Q: What does MACE-MPA-0 (machine-learned potential) give for MgZnZr2O6 (No. 146)?
A: The modulus of rigidity (Hill average) is 66.70 GPa, the Young's modulus (Voigt–Reuss–Hill average) is 172.5 GPa, the elastic modulus C11 is 253.4 GPa, the elastic modulus C12 is 113.7 GPa, the elastic modulus C13 is 82.69 GPa and the elastic modulus C33 is 200.2 GPa.

Task: estimate the DFT (PBE) result for ordered Mg0.5Zn0.5O (No. 115).
Answer: E_f -2.04 eV/atom

Task: estimate the GFN1-xTB (tight binding) result for Si8C5Ge3 (Pm) (at 5 GPa) (remark: doubtful: it relaxed to a cell whose proportions differ from the given one's by over 8%).
Answer: volume per atom 14.2 A^3/atom

Task: estimate the bond-order (force field) result for Cd6Se5Te (No. 146).
Answer: elastic modulus C44 15.04 GPa, ν_VRH 0.339, polycrystalline longitudinal sound velocity 3.326 km s⁻¹, S-wave velocity of the polycrystalline material 1.642 km s⁻¹ and θ_D^el 179.7 K

Task: estimate the DFT (PBEsol) result for rock salt cadmium(II) oxide (-0.8% axial strain in the [110] direction).
Answer: lowest optical-branch frequency at the BZ center (negative for an imaginary mode) 242.9 cm⁻¹

Q: What does PBEsol+U give for BaSrMnWO6 (No. 216) (pressure: 16 GPa) (remark: doubtful: the k-mesh, or the interpolation on it, may be too coarse)?
A: The highest spin moment of any atom is 3.751 Bohr magnetons.

Task: estimate the PET-OMAD-S (machine-learned potential) result for Al6N5As (Pm).
Answer: modulus of rigidity (Hill average) 91.42 GPa and Young's modulus (Voigt–Reuss–Hill average) 229.6 GPa

Task: estimate the DFT (r2SCAN) result for HfZrTi2O8 (No. 3) (remark: doubtful: it includes the strain energy of another functional's geometry).
Answer: E_f -3.56 eV/atom

Q: What does DFT (PBE) give for NaCl-type rubidium chloride?
A: The static k value is 5.7.
Experiment gives it a static permittivity of 5 (NaCl type).

Task: estimate the DFT (r2SCAN) result for SnGe3 (R3m).
Answer: volume per atom 25.8 A^3/atom

Q: What does WC give for Ag2MnSn (No. 225)?
A: The near-Fermi-level density of states (DOS, window half-width ≈ 0.2 eV) is 0.310 states/eV per atom, the ⟨v_F⟩ is 7.467 10⁵ m/s, the DOS spin polarization near E_F is -32.86 % and the highest spin moment of any atom is 4.153 Bohr magnetons.

Task: estimate the SevenNet-l3i5 (machine-learned potential) result for Ta2NbCN2 (No. 156).
Answer: lowest optical-branch frequency at the BZ center (negative for an imaginary mode) 94.01 cm⁻¹

Q: What does DFT (PBE) give for beta-silicon nitride (-3% uniaxial deformation along [1-100], cell otherwise fixed)?
A: The calculated band-gap energy is 4.11 eV.
In the lab, unstrained Si3N4 (amorphous) shows a band gap of 5.0 eV (approximate value).

Task: estimate the DFT (r2SCAN) result for Hf3Nb3C4 (P3m1) (at 8 GPa).
Answer: volume change -3.927 %

Task: estimate the optB88-vdW result for HfVAlC (No. 156) (50% unlike-species pairs, P3m1 ordering) (remark: doubtful: it includes the strain energy of another functional's geometry).
Answer: E_f -0.61 eV/atom

Q: What does DFT (PBE) give for WMoIrAg (Pmm2) (remark: doubtful: it includes the strain energy of another functional's geometry)?
A: The E_f is 0.23 eV/atom.

Q: What does MACE-MPA-0 (machine-learned potential) give for Au2SiP2 (Cmcm) (remark: without LO-TO splitting)?
A: The ω_max(Γ) is 485 cm⁻¹.

Q: What does DFT (r2SCAN) give for CoVO2F2 (No. 40)?
A: The highest spin moment of any atom is 2.730 Bohr magnetons.

Task: estimate the DFT (r2SCAN) result for palladium monosilicide (PdSi) (No. 59).
Answer: calculated band-gap energy 0.00 eV
Experiment gives PdSi (B31, Pnma) a band gap of 0 eV (a metal, no gap).

Task: estimate the SCAN result for MnCu7Bi4 (No. 38).
Answer: net magnetization 0.31 Bohr magnetons per atom

Q: What does DFT (PBEsol) give for Mg2PCl (No. 187)?
A: The volumetric mass density is 2.129 g/cm3, the mean NN distance is 2.581 Å, the a-axis lattice constant is 4.480 Å, the c-axis lattice parameter is 5.163 Å and the average distance from the Mg site to its first coordination shell is 2.584 Å.

Task: estimate the RPBE result for Pb7S4Se3 (R3m).
Answer: volume per atom 29.4 A^3/atom

Q: What does PET-OMat-S (machine-learned potential) give for Au2Ni3Sn2 (C2/m) (-1.5% uniaxial strain along [001])?
A: The strain energy E_s is 1.284 meV per atom and the uniaxial tensile stress (negative in compression) is -1.647 GPa.

Task: estimate the rev-vdW-DF2 result for ordered WSe0.5Te1.5 (No. 156) (-1.6% isotropic strain within the (0001) plane).
Answer: average in-plane stress (σ_xx + σ_yy)/2 (tensile > 0) -2.853 GPa